DFT-PBEsol run on orthorhombic Al1 As3 In2 (Imm2), on the lattice of In2AlP3 finished: lowest optical phonon at the zone centre (negative if imaginary) = 38.81 cm⁻¹
SevenNet-0 (machine-learned potential) run on trigonal Ce2 O3 Y1 (P-3m1) finished: lowest optical phonon at the zone centre (negative if imaginary) = 97.33 cm⁻¹
DFT-PBE run on rhombohedral TlBiS2 (thallium bismuth sulfide) (R-3m) finished: lowest optical phonon at the zone centre (negative if imaginary) = 37.34 cm⁻¹
MACE-MPA-0+D3(BJ) (machine-learned potential) run on orthorhombic ScTaO4 (scandium tantalate) (Cmmm) finished: lowest optical phonon at the zone centre (negative if imaginary) = 46.56 cm⁻¹
GFN1-xTB (tight binding) run on trigonal As1 Ga1 In3 N3 (P3m1), +1% biaxial strain in the (11-20) plane finished: lowest optical phonon at the zone centre (negative if imaginary) = 24.30 cm⁻¹
DFT (LDA) run on WC-type molybdenum monocarbide, +0.5% uniaxial strain along [0001] finished: lowest optical phonon at the zone centre (negative if imaginary) = 551.3 cm⁻¹
MACE-MPA-0 (machine-learned potential) run on Ga2AlN2Sb (P3m1) finished: lowest optical phonon at the zone centre (negative if imaginary) = 14.49 cm⁻¹
PET-OMat-S+D3(BJ) (machine-learned potential) run on orthorhombic Al1 B5 N3 P3 (Amm2) finished: lowest optical phonon at the zone centre (negative if imaginary) = -263.1 cm⁻¹
DFT (r2SCAN) run on rock-salt TiC (Fm-3m), +3% biaxial strain in the (111) plane finished: lowest optical phonon at the zone centre (negative if imaginary) = 434.9 cm⁻¹
PET-OMat-S (machine-learned potential) run on orthorhombic Ga1 In1 N3 Sc1 (Imm2) finished: lowest optical phonon at the zone centre (negative if imaginary) = 114.5 cm⁻¹
PET-OMAD-S (machine-learned potential) run on hcp palladium, +2% biaxial strain in the (10-10) plane, other dimensions held finished: lowest optical phonon at the zone centre (negative if imaginary) = 60.74 cm⁻¹
MACE-MPA-0 (machine-learned potential) run on cubic Ca1 Hf2 O6 Sr1 (Fm-3m) finished: lowest optical phonon at the zone centre (negative if imaginary) = -205.6 cm⁻¹